Substitutional vanadium in diamond (C) (charge state +1, V relaxed off-center) was studied in HSE06 (partly with r2SCAN force constants) + T-matrix (remark: not checked against measurements; from a small supercell, whose images affect the defect strongly), where its lowest resonant phonon-scattering frequency, sharp or broad, from the scattering phase shifts equals 9.2 THz.

Within HSE06 (partly with r2SCAN force constants) + T-matrix, a tungsten-for-carbon substitution (W_C) in 4H-SiC (#186) (4H, C h-site, q = 0, off-site relaxed W, akin to an interstitial plus adjacent vacancy) (remark: not checked against measurements; from a small supercell, whose images affect the defect strongly) is found to have a lowest resonant phonon-scattering frequency, sharp or broad, from the scattering phase shifts of 3.9 THz.

An erbium-for-aluminum substitution (Er_Al) in wurtzite AlN (charge state q = 0) was studied in PBEsol (partly with r2SCAN force constants) + T-matrix (remark: not checked against measurements), where its lowest resonant phonon-scattering frequency, sharp or broad, from the scattering phase shifts equals 2.8 THz.

A germanium-for-aluminum substitution (Ge_Al) in α-Al2O3 (#167) (charge state -3, Ge relaxed off-center) was studied in PBEsol (partly with r2SCAN force constants) + T-matrix (remark: not checked against measurements; the defect's scattering is probably a little low; a charged defect's resonance can depend on the cell's size), where its lowest resonant phonon-scattering frequency, sharp or broad, from the scattering phase shifts equals 2.7 THz.

A magnesium-for-beryllium substitution (Mg_Be) in alpha-BeO (q = -2) was studied in HSE06 (partly with r2SCAN force constants) + T-matrix (remark: not checked against measurements; the defect's scattering is probably a little low; a charged defect's resonance can depend on the cell's size), where its lowest resonant phonon-scattering frequency, sharp or broad, from the scattering phase shifts equals 3.6 THz.